{"formula": "GaSe", "case": "freestanding sheet, two layers, turned 180°, Se over a hollow", "xc": "HSE06 hybrid DFT", "calculated smallest direct gap [eV]": 2.484}
{"formula": "GaTe", "case": "freestanding sheet, two layers, parallel, Te over Te", "xc": "PBE0@PBE", "calculated smallest direct gap [eV]": 2.808}
{"formula": "GaS", "case": "freestanding sheet, two layers, turned 180°, S over S", "xc": "DFT (PBE)", "calculated smallest direct gap [eV]": 2.394}
{"formula": "Bi2S3", "case": "sheet, two layers, parallel, S over S", "xc": "LDA (VWN)", "calculated smallest direct gap [eV]": 0.964}
{"formula": "BiSbSe₃", "case": "freestanding sheet, two layers, parallel, Se over a deeper Se", "xc": "vdW-DF-C09", "calculated smallest direct gap [eV]": 0.462}
{"formula": "WSeTe", "case": "sheet, two layers, turned 180°, Te over W", "xc": "rev-vdW-DF2", "calculated smallest direct gap [eV]": 0.955}
{"formula": "CdInAlS₄", "case": "freestanding sheet, two layers, parallel, S over S", "xc": "DFT-LDA", "calculated smallest direct gap [eV]": 0.595}
{"formula": "SbBiSeTe₂", "case": "freestanding sheet", "xc": "r²SCAN+rVV10", "calculated smallest direct gap [eV]": 1.239}